Computed values

hydroxylated monoclinic ZrO2(001), with 7.5 bridging OH per nm², surface Zr atom (bonded to 6 O, and to O of the adsorbate; 1.1 Å below the adsorbate-free surface's top heavy atom) beside the adsorbed product of the step O-H* + Ti(OiPr)4 → O-Ti(OiPr)3* + iPrOH, coverage 0.93 per nm² / r2SCAN on r2SCAN+rVV10 geometries (remark: the product may have lower forms) / Bader charge of Zr (ground state): 2.66 e / Bader charge of Zr (with the core hole, counting its charge): 2.72 e